Calculated properties

Within HSE06//r²SCAN+rVV10, hydroxylated bixbyite Y2O3(111), with 3.1 bridging OH per nm², after adsorbing 1.0 HF per nm² (1.94 nm² cell) (remark: a rebuilt layer, which a real surface needn't reach) is found to have a shift of the vacuum level from the unmodified surface (against the potential deep in the slab) of -0.12 eV.

Within rev-vdW-DF2//r²SCAN+rVV10, hydroxylated monoclinic HfO2(001), with 7.6 bridging OH per nm², after adsorbing 0.9 HCl per nm² (1.05 nm² cell) is found to have a shift of the vacuum level from the unmodified surface (against the potential deep in the slab) of -0.02 eV.

initially bare amorphous Al2O3, after replacing 7.2 O per nm² by S (1.11 nm² cell) was studied in RPBE//r²SCAN+rVV10 (remark: a rebuilt layer, which a real surface needn't reach; one patch of a glass that a learned potential made), where its shift of the vacuum level from the unmodified surface (against the potential deep in the slab) equals 1.05 eV.

Within r²SCAN+rVV10, hexagonal 4H-SiC(11-20), initially bare, with Cl adsorbed at 7.5 per nm² (cell area 1.07 nm²) (remark: this method missed its lab check on level shifts) is found to have a shift of the vacuum level from the unmodified surface (against the potential deep in the slab) of 0.59 eV.

initially bare In0.5Ga0.5As(110), after adsorbing 12.3 Cl per nm² (1.46 nm² cell) was studied in r²SCAN+rVV10 (remark: a rebuilt layer, which a real surface needn't reach; the alloy is an ordered stand-in; this method missed its lab check on level shifts), where its shift of the vacuum level from the unmodified surface (against the potential deep in the slab) equals 1.53 eV.

Within r²SCAN+rVV10, Br-terminated Si(100)-(2×1), one Br per dimer atom, after substituting F for 0.8 Br per nm² (cell area 1.18 nm²) (remark: this method missed its lab check on level shifts) is found to have a shift of the vacuum level from the unmodified surface (against the potential deep in the slab) of 0.07 eV.

Within RPBE//r²SCAN+rVV10, HF-adsorbed rutile GeO2(110) (surface density 2.8 HF nm⁻², no preadsorbed species) (cell area 1.07 nm²) (remark: sensitive to the slab's thickness) is found to have a shift of the vacuum level from the unmodified surface (against the potential deep in the slab) of -0.17 eV.

OH/H2O-terminated AlN(0001) (3:1, one ligand on every top Al) after HCl adsorption at 6.0 nm⁻² (cell area 1.00 nm²) was studied in HSE06//r²SCAN+rVV10 (remark: a rebuilt layer, which a real surface needn't reach; the polar slab has an unscreened field; the starting surface has a lower form), where its shift of the vacuum level from the unmodified surface (against the potential deep in the slab) equals 1.28 eV.

initially bare Ge(100), with buckled dimers (p(2×2)), after adsorbing 7.8 Cl per nm² (1.28 nm² cell) was studied in RPBE//r²SCAN+rVV10 (remark: a rebuilt layer, which a real surface needn't reach; r2SCAN+rVV10 missed its lab check on level shifts), where its shift of the vacuum level from the unmodified surface (against the potential deep in the slab) equals 1.40 eV.

Within rev-vdW-DF2//r²SCAN+rVV10, initially bare tetragonal SrTiO3(001), SrO-ended, after adsorbing 9.9 HF per nm² (1.21 nm² cell) (remark: a rebuilt layer, which a real surface needn't reach) is found to have a shift of the vacuum level from the unmodified surface (against the potential deep in the slab) of 2.34 eV.

a rearranged form of amorphous Si3N4 with F and NH, after adsorbing 1.7 HF per nm² (1.16 nm² cell) was studied in RPBE//r²SCAN+rVV10 (remark: a rebuilt layer, which a real surface needn't reach; one patch of a glass that a learned potential made), where its shift of the vacuum level from the unmodified surface (against the potential deep in the slab) equals -0.35 eV.

initially bare monoclinic WO3(001), after adsorbing 2.8 HBr per nm² (1.08 nm² cell) was studied in RPBE//r²SCAN+rVV10, where its shift of the vacuum level from the unmodified surface (against the potential deep in the slab) equals 0.07 eV.

initially bare Si0.5Ge0.5(100)-p(2×2) with buckled dimers after adsorption of 1.6 Cl per nm² (cell area 1.23 nm²) was studied in rev-vdW-DF2//r²SCAN+rVV10 (remark: one random arrangement of the alloy; r2SCAN+rVV10 missed its lab check on level shifts), where its shift of the vacuum level from the unmodified surface (against the potential deep in the slab) equals 0.37 eV.